Computed values

PBE gives MgSnSi$_{2}$O$_{7}$ [C2] a formation enthalpy of -2.45 eV atom⁻¹.